| crystal | symmetry | system | method | remark | result |
|---|---|---|---|---|---|
| LaSc2Ga4 intermetallic | Immm | (100) surface, d_slab = 8.1 Å | DFT-PBEsol | - | density of states within about 0.2 eV of the Fermi energy 0.987 states/eV per atom |
| Mo2W2Cr9 intermetallic | R3m | - | optB88-vdW | doubtful: it includes the strain energy of another functional's geometry | formation energy from the elements 0.10 eV/atom |
| AcOH (110) | F-43m | d_slab = 6.2 Å | DFT (r2SCAN) | - | calculated band gap 3.48 eV |
| Pb4SSe2Te | R3m | (11-20) surface, 6.5 Å film | DFT-PBEsol | - | conduction band minimum below the vacuum level 4.05 eV |
| Hf4InN (hafnium indium nitride) | P2/m | - | DFT (r2SCAN) | doubtful: the average over energy may be far from the value at the Fermi level itself, and can even change the other way | density of states within about 0.4 eV of the Fermi energy 0.544 states/eV per atom |
| NiSe (nickel selenide) | P42/mnm | (110) surface, d_slab = 9.1 Å | hybrid DFT (HSE06) | - | workfunction 4.89 eV |
| SrRh2Ga2 | I4/mmm | (100) surface, 8.6 Å film | HISS+SOC | - | calculated band gap 0.00 eV |
| Y2ScTe2 (yttrium scandium telluride) | P4/mbm | (101) surface, d_slab = 12.4 Å | hybrid DFT (HSE06) | doubtful: it includes the strain energy of another functional's geometry | surface energy per unit area 0.84 J/m2 |
| TaMn2Si (tantalum manganese silicide) | Fm-3m | (110) surface, d_slab = 6.2 Å | DFT-PBEsol | - | calculated band gap 0.00 eV |
| Zr3Al2O (zirconium aluminum oxide) | P4132 | (001) surface, d_slab = 3.7 Å | DFT (r2SCAN) | - | average nearest-neighbor distance ⟨dNN⟩ 2.315 Å; film thickness measured between the outermost atomic centers 2.838 Å; minimum interatomic distance 2.085 Å |
| Cs2Sr2PAs | P4mm | neutral strontium-site vacancy (V_{Sr}), vs. pure elements, 24 atoms/cell | vdW-DF2 | - | formation energy 3.37 eV |
| CdAl4SbAsP2Se | Pm | - | hybrid DFT (HSE06) | - | mixing energy relative to CdAl4SbAs3Se and CdAl4SbP3Se in the Pm structure 0.104 meV atom⁻¹ |
| Zr3Ga3Al intermetallic | C2/m | (100) surface, d_slab = 9.7 Å | DFT-PBEsol | - | density of states within about 0.2 eV of the Fermi energy 0.471 states/eV per atom |
| BaMgAu2Zn2 intermetallic | P-3m1 | (10-10) surface, d_slab = 7.8 Å | HISS | - | density of states within about 0.2 eV of the Fermi energy 0.396 states/eV per atom |
| LaYBi2 intermetallic | R-3m | - | r2SCAN+SOC | - | density of states within about 0.4 eV of the Fermi energy 0.175 states/eV per atom |
| Mo6PtAg intermetallic | Pm-3 | gold on the platinum site (Au_{Pt}), on 1 of 4 sublattice sites | DFT (r2SCAN) | - | density of states within about 0.4 eV of the Fermi energy 0.858 states/eV per atom |